First-principles data

formula; symmetry; theory; modulus of rigidity [GPa]; Young's modulus (Y) [GPa]
Mg1 Se3 V2; P63/mcm; r²SCAN+rVV10; 49; 122
La1 Na1 O6 V2; Fm-3m; DFT-r2SCAN; 109; 278
Si3 V1 W4; I4/mcm; DFT-r2SCAN; 144; 368
ScFe6Si6; P6/mmm; DFT-PBEsol; 124; 309
Cu1 Fe1 Li2 O9 Rh4; P-6m2; r²SCAN+U; 54; 145
Au1 F5 Fe1; C2/c; r²SCAN+rVV10; 18; 44
hexagonal CsMnF3; P63/mmc; r²SCAN+U; 26; 67
K1 Nb6 Te8; P-3; r²SCAN+rVV10; 45; 112
As2 B1 Ga1; I-42d; DFT-r2SCAN; 78; 185
Li2 Mg1 Sb2 Te3 Ti3; P63mc; DFT-r2SCAN; 16; 42
Be3 Cu1 Ti2; P63/mmc; DFT-r2SCAN; 98; 237
S2 Se1 Zr1; P21/m; r²SCAN+rVV10; 24; 60